Q: What does DFT-r2SCAN give for orthorhombic Y₃RuPt₂InSn₂ in Amm2?
A: The DOS at E_F with SOC is 0.67 per eV per atom.

Q: What does DFT-r2SCAN give for Zr2C in P-3m1?
A: The imaginary part of the interband dielectric function at 0.5 eV is 22, the imaginary part of the interband dielectric function at 0.75 eV is 38, the imaginary part of the interband dielectric function at 1 eV is 47, the imaginary part of the interband dielectric function at 1.25 eV is 25, the imaginary part of the interband dielectric function at 1.5 eV is 16 and the imaginary part of the interband dielectric function at 2 eV is 15.

Q: What does r²SCAN+U give for tetragonal K₂NaMnF₆ in I4/mmm?
A: The band gap pressure coefficient is -8.9 meV/GPa, the theoretical dE_g/d ln V is 0.44 eV, the theoretical volume deformation potential of the minimum direct band gap is 0.47 eV, the relative change in magnetic moment per unit volumetric strain, (dM/M)/(dV/V) is 0.05 and the bulk modulus (K) is 49.7 GPa.

Task: estimate the DFT-r2SCAN result for tetragonal triiron boride in I4̄.
Answer: shear modulus μ 95.2 GPa, E-modulus 245 GPa, Poisson's ratio 0.29, crystallographic density D_x 7.50 g/cc, bulk modulus (K) 190 GPa and universal anisotropic index 0.72
Experiment gives Fe3B (I-4) a density of 7.3 g/cm³ (tetragonal, theoretical density). Experiment gives Fe3B (amorphous) a Young's modulus of 175.5 GPa (293 K) and a Poisson's ratio of 0.32 (293 K).

Q: What does r²SCAN+U+rVV10 give for trigonal NiMn(OH)₂Cl₂ in P3m1?
A: The valence band effective density of states N_v at room temperature is 4.7e+20 per cm³, the separation of the two highest valence bands in the VBM spin channel is 0.00 eV and the energy distance to the opposite-spin VBM is 0.00 eV.

Q: What does r²SCAN+rVV10 give for the 99Ru nuclear gamma resonance (NGR) spectrum of orthorhombic NbRuTe₄ in Pmn2₁?
A: The average isomer shift relative to Ru metal is -0.50 mm/s.

Q: What does DFT-HSE06 give for cubic perovskite LaCuO₃?
A: The theoretical bandgap energy is 1.5 eV.

Q: What does DFT-r2SCAN give for monoclinic BaWO₃(SeO₃) in P2₁/c?
A: The average Bader volume per Ba atom is 24.2 Å³, the average Bader volume per W atom is 9.3 Å³, the average Bader volume per Se atom is 14.6 Å³ and the average Bader volume per O atom is 14.3 Å³.

Q: What does r²SCAN+U shifted to the HSE06 gap give for MgZnV4O10 in Amm2?
A: The RI at 589 nm (along a) is 1.95, the index of refraction along b at a wavelength of 589 nm is 1.90 and the index of refraction for c-polarized light (589 nm) is 2.12.

Q: What does DFT-r2SCAN give for orthorhombic La₃Cu₄Zn₄ in Immm?
A: The N_5d(E_F) of La in states/(eV·La atom) is 1.27, the N_4f(E_F) of La in states/(eV·La atom) is 0.14, the N_3d(E_F) of Cu in states/(eV·Cu atom) is 0.080 and the N_3d(E_F) of Zn in states/(eV·Zn atom) is 0.010.

Task: estimate the DFT-r2SCAN result for tetragonal RbAg₅Se₃ in P4/nbm.
Answer: average QTAIM charge of Rb 0.82 e, average QTAIM charge of Ag 0.26 e and average QTAIM charge of Se -0.71 e

Q: What does DFT-r2SCAN give for orthorhombic Mn₃NiPt₄ in Cmmm?
A: The net spin moment is 0.7 Bohr magnetons per atom.

Task: estimate the r²SCAN+rVV10 result for triclinic AgS₂O₆Cl₂ in P1̄.
Answer: E_form -1.0 eV per atom

Task: estimate the r²SCAN+rVV10 result for TiCl4 in P21/c.
Answer: band gap pressure coefficient -126 meV/GPa, theoretical dE_g/d ln V 1.03 eV, theoretical volume deformation potential of the minimum direct band gap 0.86 eV and bulk modulus (K) 8.2 GPa

Task: estimate the DFT-r2SCAN result for tetragonal V₈Al₇ in P4₂/mnm.
Answer: shortest V–V bond length 2.32 Å, nearest-neighbour V–Al distance 2.54 Å and shortest Al–Al bond length 2.60 Å

Q: What does r²SCAN+rVV10 shifted to the HSE06 gap give for Cs2Th2S5 in Cmce?
A: The theoretical optical absorption onset relative to E_g is 1.09 eV, the direct absorption onset at α = 10 μm⁻¹ is 3.43 eV, the direct-transition absorption coefficient α(589 nm) is 0.74 per μm and the photovoltaic efficiency limit of a 0.5 μm film from direct optical transitions is 11.6 %.

Q: What does DFT-r2SCAN give for tetragonal NbIn₂ in P4/mmm?
A: The imaginary part of the interband dielectric function at 0.5 eV is 36, the imaginary part of the interband dielectric function at 0.75 eV is 38, the imaginary part of the interband dielectric function at 1 eV is 27, the imaginary part of the interband dielectric function at 1.25 eV is 16, the imaginary part of the interband dielectric function at 1.5 eV is 16 and the imaginary part of the interband dielectric function at 2 eV is 18.

Task: estimate the r²SCAN+rVV10 result for Sr2LaPaP4 in P2/m.
Answer: energy above the hull (EAH) 17 meV per atom, cohesive energy per atom 5.17 eV per atom, crystallographic density D_x 5.15 g/cc and E_form (SOC) -1.531 eV per atom

Q: What does r²SCAN+rVV10 give for 1T'-tantalum(IV) telluride?
A: The average QTAIM charge of Ta is 1.22 e and the average QTAIM charge of Te is -0.61 e.

Task: estimate the DFT-r2SCAN result for Ca2PtZn6 in P-3m1.
Answer: width of the energy range where the principal components of Re ε differ in sign 0.00 eV and ⟨ε_2^inter⟩ (800–2500 nm) 48

Task: estimate the DFT-r2SCAN result for hexagonal Ba₉In₃N₂ in P6₃/mmc.
Answer: volume magnetization μ_0M 0.048 T and spin polarization at E_F -44 %

Q: What does DFT-r2SCAN give for tetragonal ordered Hf₂Ga₀.₅Al₀.₅ in P4/mcc?
A: The average QTAIM charge of Hf is 0.72 e, the average QTAIM charge of Ga is -1.56 e and the average QTAIM charge of Al is -1.31 e.

Q: What does r²SCAN+rVV10 give for monoclinic Ba₂MgAs₂ in P2₁/c?
A: The nearest-neighbour Mg–As distance is 2.68 Å and the nearest-neighbour Ba–As distance is 3.26 Å.

Q: What does DFT-r2SCAN give for CaPt2Ga5 in Immm?
A: The nearest-neighbour Pt–Ga distance is 2.42 Å and the nearest-neighbour Ca–Pt distance is 3.22 Å.